Computed values

Formula; Case; Theory; Remark; Free-surface segregation energy from a substitutional site in bulk MoSi2 (negative if bound), solute on the MoSi2 fracture surface [eV]
substitutional Ti on Mo sites at the MoSi2(110)/TiN(111) interface (tetragonal MoSi2, N-terminated TiN); one solute atom per 0.71 nm², with TiN strained 0.9% and 0.6% to fit a 4:9 surface-cell match at 0.1° rotation; r2SCAN; "not checked against measurements; an idealized interface, with no sites tried inside the TiN; a lower, rearranged form isn't counted; the fracture surfaces are metastable"; -1.65
S-for-Mo substitution at the coincidence interface of Ru(0001) on tetragonal MoSi2(110); solute coverage 1 atom per 1.24 nm², 7:19 coincidence cell, 4.2° rotation, Ru strained 1.6% and 1.3%; r2SCAN; "not checked against measurements; an idealized interface, with no sites tried inside the Ru; the conductor would break within itself first"; -6.60
Ti-substituted Mo site at the tetragonal MoSi2(110)–bcc Ta(110) coincidence-lattice interface; solute coverage 1 atom per 1.06 nm², 3:7 coincidence cell, 24.7° rotation, Ta strained 1.4% and -3.1%; r2SCAN; "not checked against measurements; an idealized interface, with no sites tried inside the Ta; the conductor would break within itself first"; -0.86